First-principles data

Calculations on the reaction Ru(EtCp)(NC4H4) → C11H12NRu* + H* (by C-H scission, on the surface's metal atoms; Ru(EtCp)(NC4H4) = (ethylcyclopentadienyl)(pyrrolyl)ruthenium) at a full inhibitor layer of butanethiol (bound by BuSH → C4H9S* + ½ H2; 5.6 per nm²), less one molecule per cell, on bare TiN(100) (1.78 nm² cell, gas at 10 Pa) with transition-state theory on rev-vdW-DF2//r2SCAN+rVV10 (remark: not checked against measurements; from a constrained structure, not a true saddle; the reference layer relaxed to a lower form; with estimated vibrations) yield an Arrhenius activation energy of the reaction from the adsorbed state at 250 °C of 4.45 eV, a log10 of the surface reaction rate constant relative to the adsorbed state, k in s⁻¹, T = 250 °C of -29.7 and a log10 of the reactive uptake coefficient at 250 °C of -44.1.
With rev-vdW-DF2//r2SCAN+rVV10, we obtain for the reaction N-H* + RuO4 → N-RuO3(OH)* (with one of the surface's N pulled off it and onto the Ru in the product's settled form) on aminated (001) facet of monoclinic HfO<sub>2</sub> with bridge sites occupied by NH<sub>2</sub> at 3.8 groups/nm² and OH at 3.8 groups/nm² (simulation cell cross-section 1.06 nm²) (remark: r2SCAN+rVV10 missed its lab check on barriers; the slab has a lower form) an apparent barrier (transition state vs. separated reactants) of 0.91 eV.
With optB88-vdW//r2SCAN+rVV10, we obtain for the reaction [C4H9O3P]* + HfCl4 → Cl* + [C4H9O3P]HfCl3* at a full inhibitor layer of butylphosphonic acid (bound by BuPO3H2 → PC4H10O3* + H*; 2.8 per nm²), less one molecule per cell, on native oxide of Co metal (wurtzite CoO(0001) model, 5.7 bridging OH groups per nm²) (simulation cell cross-section 1.40 nm²) (remark: not checked against measurements; from a constrained structure, not a true saddle; this method nearly closes the oxide's gap) an apparent barrier (transition state vs. separated reactants) of -1.91 eV and an activation barrier from the adsorbed state of 1.07 eV.
Calculations on the reaction Hf(MeCp)2Me2 → Hf(MeCp)2Me* + Me* (Hf(MeCp)2Me2 = dimethylbis(methylcyclopentadienyl)hafnium) on bare Ru(0001) (1.57 nm² cell, gas at 10 Pa) with transition-state theory on rev-vdW-DF2//r2SCAN+rVV10 (remark: this method missed its lab check on sticking probabilities; a higher saddle may lie on the way; a lower path may exist; other bonds change too; the adsorbed molecule has a nearly broken bond; with estimated vibrations) yield a log10 of the net rate per site in s⁻¹ at 150 °C, for this reaction in the absence of competing ones of 4.1, a log10 of the net rate per site in s⁻¹ at 250 °C, for this reaction in the absence of competing ones of 4.1, a log10 of the net rate per site in s⁻¹ at 350 °C, for this reaction in the absence of competing ones of 4.0 and a log10 of the net rate per site in s⁻¹ at 450 °C, for this reaction in the absence of competing ones of 4.0.
With r2SCAN+rVV10, we obtain for the reaction O-[C4H11Si]* + MoO2Cl2 → O-MoOCl2(O[C4H11Si])* at a full inhibitor layer of butylsilane (bound by SiH3(nBu) + H* → SiC4H11* + H2; 2.7 per nm²), less one molecule per cell, on a-Al<sub>2</sub>O<sub>3</sub> with a surface OH coverage of 7.2 per nm² (simulation cell cross-section 1.11 nm²) (remark: an unconfirmed saddle; one patch of a glass that a learned potential made; the slab has a lower form) a shorter active Si-O distance in the transition state of 1.84 angstrom, a reacting Si-O distance at the transition state (longer of two) of 1.92 angstrom and a reacting Mo-O distance at the transition state of 2.04 angstrom.
With transition-state theory on ωB97M-V//r2SCAN+rVV10, we obtain for the reaction Ru(chd)(CO)2* + H2 → Ru(chd)(CO)2(H2) (which leaves the surface) on amorphous Ta2O5 with 4.7 OH per nm², carrying the product of Ru(chd)(CO)3 → Ru(chd)(CO)2* + CO (1.27 nm² cell, gas at 10 Pa) (remark: not checked against measurements; one patch of a glass that a learned potential made; the precursor's own reaction is doubtful; the saddle may be that of another motion; the slab has a lower form) a log10 of the net rate per site in s⁻¹ at 150 °C, for this reaction in the absence of competing ones of -2.2, a log10 of the net rate per site in s⁻¹ at 250 °C, for this reaction in the absence of competing ones of -0.9, a log10 of the net rate per site in s⁻¹ at 350 °C, for this reaction in the absence of competing ones of 0.0 and a log10 of the net rate per site in s⁻¹ at 450 °C, for this reaction in the absence of competing ones of 0.6.
Calculations on the reaction Mo(C6H6)2 → C12H11Mo* + H* (by C-H scission) at a full inhibitor layer of butanethiol (bound by BuSH → C4H9S* + ½ H2; 6.1 per nm²), less one molecule per cell, on clean (110) facet of W (1.48 nm² surface unit cell, gas-phase pressure of 10 Pa) with transition-state theory on optB88-vdW//r2SCAN+rVV10 (remark: not checked against measurements; a structure isn't fully relaxed; assumes that the H is carried off; from a constrained structure, not a true saddle; the inhibitors move aside, over an unknown barrier; the reference layer relaxed to a lower form; the top may be a constrained point on the way into the layer; with estimated vibrations) yield a log10 of the net rate per site in s⁻¹ at 150 °C, for this reaction in the absence of competing ones of -16.1, a log10 of the net rate per site in s⁻¹ at 250 °C, for this reaction in the absence of competing ones of -13.1 and a log10 of the net rate per site in s⁻¹ at 350 °C, for this reaction in the absence of competing ones of -11.1.
Calculations on the reaction O-H* + Ru(tmm)(CO)3 → O-Ru(CO)3(tmm·H)* (Ru(tmm)(CO)3 = tricarbonyl(trimethylenemethane)ruthenium) at a full inhibitor layer of butanethiol (bound by BuSH → C4H9S* + H*; 0.7 per nm²) on dehydrated a-SiO<sub>2</sub> (1.4 free OH nm⁻², strained and exposed Si) (1.45 nm² surface unit cell, gas-phase pressure of 10 Pa) with transition-state theory on rev-vdW-DF2//r2SCAN+rVV10 (remark: not checked against measurements; from a constrained structure, not a true saddle; one patch of a glass that a learned potential made; the product can fall back, so it assumes a further step that takes 1 s; the slab has a lower form; the true top may be higher; with estimated vibrations) yield a log10 of the net rate per site in s⁻¹ at 150 °C, for this reaction in the absence of competing ones of -7.1, a log10 of the net rate per site in s⁻¹ at 250 °C, for this reaction in the absence of competing ones of -7.5 and a log10 of the net rate per site in s⁻¹ at 350 °C, for this reaction in the absence of competing ones of -8.5.
With transition-state theory on HSE06-D3(BJ)//r2SCAN+rVV10, we obtain for the reaction C4H10O3P* + H* → BuPO3H2 at a full inhibitor layer of butylphosphonic acid (bound by BuPO3H2 + OH* → PC4H10O3* + H2O; 1.4 per nm²) on amorphous WO3 with 4.1 OH per nm² (a model of tungsten's native oxide) (1.46 nm² cell) (remark: r2SCAN+rVV10 missed its lab check on layers' densities and losses; one patch of a glass that a learned potential made; the reference surface relaxed to a lower form) an E<sub>a</sub>(forward, 250 °C) in the Arrhenius rate law of 0.12 eV, a 250 °C rate constant in the forward direction, as log10(k/s⁻¹) of 11.8, a k<sub>B</sub> T² d ln k<sub>des</sub>/dT for the gaseous product at 250 °C of 2.42 eV and a log10 k in s⁻¹ for the product desorption step at 250 °C of -2.2.
With r2SCAN+rVV10, we obtain for the reaction HfCl4 → HfCl3* + Cl* at a full inhibitor layer of thiophene (bound by thiophene → C4H3S* + ½ H2; 4.7 per nm²) on clean (111) facet of Cu (simulation cell cross-section 1.48 nm²) (remark: the inhibitors move aside, over an unknown barrier) a Bader charge of the reacting Cu atom at the transition state of 0.15 e, a Bader charge of the reacting Hf atom at the transition state of 2.34 e and a Bader charge of the reacting Cl atom at the transition state of -0.59 e.
With transition-state theory on HSE06-D3(BJ)//r2SCAN+rVV10, we obtain for the reaction HfCl4 → HfCl3* + Cl* at a full inhibitor layer of aniline (bound by aniline + OH* → C6H6N* + H2O; 4.9 per nm²), less one molecule per cell, on OH-terminated wurtzite ZnO(0001) with a bridging hydroxyl density of 5.6 nm⁻² (1.44 nm² surface unit cell, gas-phase pressure of 10 Pa) (remark: not checked against measurements; from a constrained structure, not a true saddle; the polar slab has an unscreened field; the top may be a constrained point on the way into the layer; with estimated vibrations) an Arrhenius activation energy of the reaction from the adsorbed state at 250 °C of 1.01 eV, a log10 of the surface reaction rate constant relative to the adsorbed state, k in s⁻¹, T = 250 °C of 1.9 and a log10 of the reactive uptake coefficient at 250 °C of -8.8.
With r2SCAN+rVV10, we obtain for bis(ethylcyclopentadienyl)ruthenium adsorbed on a full inhibitor layer of aniline (bound by aniline → C6H6N* + ½ H2; 4.3 per nm²) on bare NiAl(110) slab (simulation cell cross-section 0.92 nm²) (remark: not checked against measurements) a non-dissociative adsorption energy (negative if bound) of -0.76 eV.
Calculations on the reaction [C4H9S]* + MoCl5 → Cl* + [C4H9S]MoCl4 at a full inhibitor layer of butanethiol (bound by BuSH + OH* → C4H9S* + H2O; 5.8 per nm²) on hydroxylated (0001) surface of hexagonal La<sub>2</sub>O<sub>3</sub> with 10.0 OH groups per nm² (simulation cell cross-section 1.20 nm²) with HSE06-D3(BJ)//r2SCAN+rVV10 (remark: not checked against measurements; a higher saddle may lie on the way; an unconfirmed saddle; its electronic state is in doubt; the slab has a lower form; the surface has many forms, and lower ones may exist) yield an activation barrier from the adsorbed state of 2.36 eV.
With r2SCAN+rVV10, we obtain for the reaction Ta(NtBu)(NMe2)3 → C10H26N4Ta* + H* (by C-H scission; Ta(NtBu)(NMe2)3 = (tert-butylimido)tris(dimethylamido)tantalum) at a full inhibitor layer of aniline (bound by aniline → C6H6N* + ½ H2; 2.6 per nm²) on bare Mo(110) (1.54 nm² cell) (remark: an unconfirmed saddle) a reacting C-H distance at the transition state of 2.07 angstrom, a reacting H-Mo distance at the transition state of 1.93 angstrom and a reacting C-Mo distance at the transition state of 3.97 angstrom.
Calculations on the reaction Ru(chd)(CO)2* + H2 → Ru(chd)(CO)(H2)* + CO (with further changes of bonds) on AlN(0001), with NH2 on three in four of the top Al atoms and NH3 on the rest, carrying the product of Ru(chd)(CO)3 → Ru(chd)(CO)2* + CO (simulation cell cross-section 1.00 nm²) with optB88-vdW//r2SCAN+rVV10 (remark: not checked against measurements; a higher saddle may lie on the way; other bonds change too; the ligand could probably leave far faster unaided; the polar slab has an unscreened field; the reference surface relaxed to a lower form; the saddle may be that of another motion; the surface rearranged as it relaxed) yield a maximum activation energy from any minimum along the reaction path of 2.51 eV.
With transition-state theory on rev-vdW-DF2//r2SCAN+rVV10, we obtain for MoCl5 adsorbed on a full inhibitor layer of bis(dimethylamino)dimethylsilane (bound by SiMe2(NMe2)2 + H* → SiC4H12N* + C2H7N; 2.0 per nm²), less one molecule per cell, on amorphous MoO<sub>3</sub> with 4.1 OH/nm² (model of the native oxide on Mo) (simulation cell cross-section 1.46 nm²) (remark: not checked against measurements; it binds more strongly between the inhibitors; one patch of a glass that a learned potential made; rates may be too high at low temperature; with estimated vibrations) an Arrhenius activation energy of molecular desorption at 400 °C of 1.18 eV, a log10 of the first-order rate constant for molecular desorption in s⁻¹ at 250 °C of 6.0, a log10 of the first-order rate constant for molecular desorption in s⁻¹ at 400 °C of 8.5 and a log10 of the first-order rate constant for molecular desorption in s⁻¹ at 550 °C of 10.1.
Calculations on the reaction RuCp2 → Ru(C5H5)* + C5H5* (opening one of the surface's Si-Si bonds; RuCp2 = bis(cyclopentadienyl)ruthenium) on H-terminated Si(110) (one H per top-layer Si atom) (1.25 nm² surface unit cell, gas-phase pressure of 10 Pa) with transition-state theory on r2SCAN+rVV10 (remark: this method missed its lab check on sticking probabilities; from a constrained structure, not a true saddle; with estimated vibrations) yield a log10 of the prefactor of the reaction from the adsorbed state in s⁻¹ at 250 °C of 13.2 and a log10 of the surface reaction rate constant relative to the adsorbed state, k in s⁻¹, T = 250 °C of -18.2.
With optB88-vdW//r2SCAN+rVV10, we obtain for the reaction Ru(EtCp)2 → C14H17Ru* + H* (by C-H scission; Ru(EtCp)2 = bis(ethylcyclopentadienyl)ruthenium) on clean (111) facet of Ir (simulation cell cross-section 1.02 nm²) (remark: not checked against measurements) an annealed-surface reaction energy, separated reactants to adsorbed products of -2.22 eV.
With rev-vdW-DF2//r2SCAN+rVV10, we obtain for the reaction Ru(chd)(C6H5)* + H2 → Ru(C6H5)(H2)* + chd (with the co-reactant's H-H bond parted) on Cu2O(100) with 5.6 bridging OH per nm² (a model of copper's native oxide), carrying the product of Ru(C6H6)(chd) → C12H13Ru* + H* (by C-H scission, and then H2O leaves to the gas, taking the surface's OH with it) (simulation cell cross-section 1.43 nm²) (remark: not checked against measurements; the precursor's own reaction is doubtful) an energy change of reaction from isolated reactants to adsorbed products of 0.58 eV, an E(separated products) − E(separated reactants) of 1.22 eV and an energy cost of desorbing the volatile by-product of 0.64 eV.
With rev-vdW-DF2//r2SCAN+rVV10, we obtain for the reaction Mo(NtBu)2(NMe2)2 → C12H29MoN4* + H* (by C-H scission; Mo(NtBu)2(NMe2)2 = bis(tert-butylimido)bis(dimethylamido)molybdenum) on disordered RuO2 layer on Ru(0001), with 3.8 OH per nm² (a model of ruthenium's native oxide) (1.57 nm² cell) (remark: r2SCAN+rVV10 missed its lab check on barriers; its electronic state is in doubt; one patch of a glass that a learned potential made) an apparent barrier (transition state vs. separated reactants) of -1.64 eV.
Calculations on the reaction Ru(tmm)(CO)3 → C7H5O3Ru* + H* (by C-H scission; Ru(tmm)(CO)3 = tricarbonyl(trimethylenemethane)ruthenium) at a full inhibitor layer of pyridine (bound by pyridine → C5H4N* + ½ H2; 4.2 per nm²) on clean (111) facet of Pt (1.67 nm² surface unit cell, gas-phase pressure of 10 Pa) with transition-state theory on optB88-vdW//r2SCAN+rVV10 (remark: not checked against measurements; assumes that the H is carried off; the inhibitors move aside, over an unknown barrier; with estimated vibrations) yield a log10 of the net rate per site in s⁻¹ at 150 °C, for this reaction in the absence of competing ones of -18.8, a log10 of the net rate per site in s⁻¹ at 250 °C, for this reaction in the absence of competing ones of -15.6 and a log10 of the net rate per site in s⁻¹ at 350 °C, for this reaction in the absence of competing ones of -13.4.
Calculations on the reaction Ru(EtCp)* + H2 → RuH* + EtCpH on amorphous Si3N4 with 4.3 NH2 and 4.3 NH per nm², carrying the product of N-H* + Ru(EtCp)(NC4H4) → N-Ru(EtCp)* + pyrrole (1.16 nm² surface unit cell, gas-phase pressure of 10 Pa) with transition-state theory on rev-vdW-DF2//r2SCAN+rVV10 (remark: not checked against measurements; a lower path may exist; its edge-sharing tetrahedra may be unusually reactive; one patch of a glass that a learned potential made; the precursor's own reaction is doubtful; the saddle covers only part of the step; the slab has a lower form; with estimated vibrations) yield a log10 of the surface reaction rate constant relative to the adsorbed state, k in s⁻¹, T = 250 °C of 2.1.
Calculations on the reaction Mo(CO)3(cht·H)* + H2 → Mo(CO)2(cht·H)(H2)* + CO on amorphous TiO2 at an OH density of 4.1 per nm² on which Mo(cht)(CO)3 has bound as O-Mo(CO)3(cht·H)* by taking H from a surface O-H* (supercell area of 1.46 nm²) with ωB97M-V//r2SCAN+rVV10 (remark: not checked against measurements; one patch of a glass that a learned potential made) yield an energy change of reaction from isolated reactants to adsorbed products of 0.36 eV, an E(separated products) − E(separated reactants) of 0.71 eV and an energy cost of desorbing the volatile by-product of 0.35 eV.